Calculated properties

Formula	System	Theory	Remark	Result
amorphous InGaZnO4	Ga atom (bonded to 5 O; 3.95 Å from the defect) at an O vacancy (charge +2; the missing O was bonded to 3 In and 1 Zn; nearest metals In at 2.2 Å, In at 2.4 Å, Zn at 2.5 Å, In at 2.5 Å and Zn at 3.1 Å)	DFT (r2SCAN)	not checked against measurements; a learned potential made the glass; without the cell's charged background, about 0.2 eV higher per unit of positive charge; with the core hole its sign may differ	initial-state gallium 1s core-electron binding energy minus its mean value in the film without defects 0.09 eV; initial-state Ga 1s core-level shift (CLS) from the same atom's binding energy in the pristine structure 0.18 eV
gas-phase reaction TiF4(OMe2) → TiF4 + Me2O	-	ωB97M-V//PBE0-D3(BJ)	not checked against measurements	bond dissociation enthalpy at 298 K 61.5 kJ/mol; Gibbs free energy of reaction at 298 K and 1 bar 19 kJ/mol; Gibbs free energy of reaction at 500 K and 1 bar -12 kJ/mol; Gibbs free energy of reaction at 700 K and 1 bar -41 kJ/mol
gaseous GeCl2(NHMe)	name: dichloro(methylamido)germanium	ωB97M-V//ωB97X-D3(BJ)	not checked against measurements	ionization energy (adiabatic) 7.48 eV
Pt in place of one Si atom in the top plane of the Ni/Si-terminated NiSi(111) surface	axes b < a < c, Pt relaxes off the site	rev-vdW-DF2	this method missed its lab check on pure metals; a host atom moved far off its site; metastable, as a structure with a displaced host atom lies lower	E_f(Pt_Si) with respect to solid Pt and Si 0.69 eV; solute segregation energy (zero at the corresponding site 4.9 Å deep, negative where this site is more stable) -0.70 eV
acetic acid adsorbed on fluorinated monoclinic HfO2(-111), with 18.3 F per nm²	undissociated, 0.76 molecules/nm²	ωB97M-V//r2SCAN+rVV10	not checked against measurements; the surface is metastable, as it has a lower form; a bond of the surface opens	ΔE_ads (negative means binding) -1.51 eV
isolated neutral Mg–Rb diatomic system	lowest state found, referenced to the free atoms	scalar-relativistic Hartree-Fock	not checked against measurements	interaction energy at a separation of 0.5 Å 942.8 eV; interaction energy at a separation of 0.6 Å 546.4 eV; interaction energy at a separation of 0.7 Å 323.9 eV; interaction energy at a separation of 0.8 Å 204.5 eV; interaction energy at a separation of 0.9 Å 137.5 eV; interaction energy at a separation of 1 Å 96.62 eV
oxygen vacancy in amorphous In–Ga–O (In:Ga = 3:1)	N = 180 atoms, sample 1	hybrid DFT (HSE06)	a learned potential made the glass; not checked against measurements; the RPA puts such levels lower in energy; corrected for the glass's own relaxation	+2/0 transition level depth below the conduction band edge, from the global-minimum site of each charge state -0.42 eV
hexagonal BN	boron vacancy defect, at the measured lattice, charge -1, spin 1, about D3h symmetry, nucleus: N with 3 B at 1.44 to 1.47 Å, 2.45 Å from the atom with the most spin, mean of 6 alike	hybrid DFT (HSE06)	-	isotropic part of the nitrogen-14 hyperfine tensor 5.13 MHz; dipolar hyperfine coupling T of ¹⁴N (A∥ = A_iso + 2T) 0.88 MHz; CQ(¹⁴N) -0.15 MHz; EFG asymmetry parameter η 0.60; spin density integrated over the atom's Voronoi cell 0.027 electrons; s contribution to the site's PAW-sphere spin magnetisation 0.004 electrons
oxygen vacancy in TiN(001)/a-ZrO2/TiN(001) stack with 5.2 extra O atoms per nm²	at interface 2, 2.0 Å away from the last atomic plane of the electrode, bonded to 1×Ti and 2×Zr, 8.6×10¹³ cm⁻²	DFT (PBEsol)	one site in one model; the defect moves or rebonds away from this site; includes another atom's leaving its site; includes a wider rearrangement of the stack; not checked against measurements	ΔEf at the gate-electrode Fermi level, O2 molecules as reference 1.37 eV; energy change for transferring the O from this site into the electrode in place of an inner N, which shifts towards or into the interface (negative when favourable) 0.95 eV; oxygen scavenging energy of this site, with the O filling an existing N vacancy of the electrode (negative = favorable) -3.03 eV; E(O moved to nearer interface) − E(O at this site) 0.05 eV
Al-doped rutile TiO2 with 2 Al replacing Ti and 1 O vacancy per 8 formula units	lowest arrangement found, (110) film strained 50% of the way to the lattice of MoO2, space group Cm, the ideal rutile cell's axes a ≤ b, single domain at 0 K and fixed strain	DFT-LDA	the same calculation in r2SCAN+rVV10 missed its lab check; the cell is polar, so this may be a frozen ferroelectric's response; undoped rutile TiO2 comes out much too soft	average total (electronic + ionic) dielectric constant 65.8; static relative permittivity along the film normal 51.8; static k-value in the a direction 47.5; static εr along b 47.5; total (ionic + electronic) dielectric constant in the c direction 102
wurtzite AlN with 16.7% Mg and 16.7% Si on the cation sublattice	zero stress, one Al32Mg8Si8N48 special quasirandom structure (SQS)	DFT-LDA	not checked against measurements	cell parameter a 3.100 Å; c-axis length 4.954 Å
the aqueous equilibrium [Cr(H2O)6]³⁺ + H2PO4⁻ ⇌ [Cr(H2PO4)(H2O)5]²⁺ + H2O	ligand, in any protonation state: phosphate	ωB97M-V/SMD//B3LYP-D4 with no outer waters	this method missed its lab check; the method's mean absolute error on like measurements is 8.1 log units	binding constant expressed as log10 K at 25 °C 11.1; standard reaction free energy ΔG° at 25 °C -63.4 kJ/mol